DFT (r2SCAN) gives a Zn atom (neighbours O at 1.90, 1.94, 2.01 and 2.04 Å; nearest metal In at 3.08 Å; 3.99 Å from the defect) at an O vacancy holding one H (charge 0; as H on metal; the missing O was bonded to 3 In; nearest metals In at 2.3 Å, In at 2.3 Å, In at 3.0 Å, Zn at 3.2 Å and Ga at 3.2 Å) in amorphous InGaZnO4 of low density (4.75 g/cm³) (remark: a learned potential made the glass; this form is never the stable one in HSE06) an integrated s spin density within the atom's PAW sphere of 0.001 electrons, an α minus β p-electron population in the atom's PAW sphere of 0.001 electrons and a local d spin magnetization in the PAW sphere of 0.003 electrons.